Calculations on W-site Al in amorphous WN (avg. over sites) with DFT (r2SCAN) (remark: not checked against measurements; a learned potential made the glass; only 1 site gave a value; sites were chosen for an easy hop of the host's atom) yield a binding energy to a neighboring W vacancy (positive = attractive) of -0.64 eV and a vacancy-mechanism activation energy referenced to W self-diffusion, ΔEm − Eb with Eb positive for attraction of -0.98 eV.